DFT results

CoNi5 (P2/m) | DFT-PBEsol | minimum first-shell distance around Co: 2.434 angstrom | longest Co bond length in the first coordination shell: 2.449 angstrom
CoPt2Ni8 (C2/m) | DFT-PBEsol | minimum first-shell distance around Co: 2.438 angstrom | longest Co bond length in the first coordination shell: 2.502 angstrom
CoNiAgSb4 (C2/m) | DFT-r2SCAN | minimum first-shell distance around Co: 2.572 angstrom | longest Co bond length in the first coordination shell: 2.834 angstrom